{"formula": "TaTiCo2", "sg": "P2_1/m", "xc": "r2SCAN meta-GGA", "ΔE_f [eV/atom]": -0.20}
{"formula": "Cu2ZnGeS3Te", "sg": "P1", "case": "P1 order with 42% unlike pairs", "xc": "r2SCAN meta-GGA", "ΔE_f [eV/atom]": -0.44}